DFT-r2SCAN run on Pa2O5 (C2/c, monoclinic) finished: mean Bader basin volume (Pa) = 16.2 Å³, mean Bader basin volume (O) = 16.6 Å³
DFT-r2SCAN run on Zn5Pt4Mn (Pmma, orthorhombic) finished: mean Bader basin volume (Mn) = 12.3 Å³, mean Bader basin volume (Pt) = 18.7 Å³, mean Bader basin volume (Zn) = 11.0 Å³
r2SCAN+rVV10 run on Na5InI6 (C2/m) finished: mean Bader basin volume (Na) = 10.4 Å³, mean Bader basin volume (In) = 30.3 Å³, mean Bader basin volume (I) = 55.0 Å³
DFT-r2SCAN run on Al9Ru2Sr (P6/mmm, hexagonal) finished: mean Bader basin volume (Sr) = 21.4 Å³, mean Bader basin volume (Ru) = 40.0 Å³, mean Bader basin volume (Al) = 13.9 Å³
DFT-r2SCAN run on TcBiO4F (C2/m, monoclinic) finished: mean Bader basin volume (Bi) = 16.4 Å³, mean Bader basin volume (Tc) = 12.9 Å³, mean Bader basin volume (O) = 16.7 Å³, mean Bader basin volume (F) = 16.5 Å³
DFT-r2SCAN run on Sc4Ru3Sn (R-3m) finished: mean Bader basin volume (Sc) = 10.5 Å³, mean Bader basin volume (Ru) = 24.2 Å³, mean Bader basin volume (Sn) = 26.4 Å³
DFT-r2SCAN run on Zn2HgK2H6 (P-1, triclinic) finished: mean Bader basin volume (K) = 22.7 Å³, mean Bader basin volume (Hg) = 46.1 Å³, mean Bader basin volume (Zn) = 16.9 Å³, mean Bader basin volume (H) = 12.8 Å³
DFT-r2SCAN run on Zn9Pt2Y (I41/amd, tetragonal) finished: mean Bader basin volume (Y) = 17.0 Å³, mean Bader basin volume (Pt) = 21.6 Å³, mean Bader basin volume (Zn) = 14.1 Å³